crystal	system	theory	remark	log10(k_f/s⁻¹) with zero-point energy correction at 125 °C	log10(k_f/s⁻¹) with zero-point energy correction at 400 °C
SiO2 on Si(001) (model 2)	Si dangling bond (backed by three Si, a centre of the Pb family) near the interface, 1.2 Å into the Si from interface 2, total charge 0, reaction: Si-H + HF → Si-F + H2	r2SCAN + transition-state theory with a kT/h prefactor	one path at one site in one model; not checked against measurements	-5.5	2.2